Computed values

## ZnGa4Sn (P6/mmm)
r2SCAN results
average Bader volume of Zn: 16.0 Å^3
average Bader volume of Ga: 18.9 Å^3
average Bader volume of Sn: 26.4 Å^3

## Na2Rh2GeS6 (C2/m, no. 12)
r2SCAN results
average Bader volume of Na: 9.5 Å^3
average Bader volume of Rh: 13.9 Å^3
average Bader volume of Ge: 11.2 Å^3
average Bader volume of S: 25.6 Å^3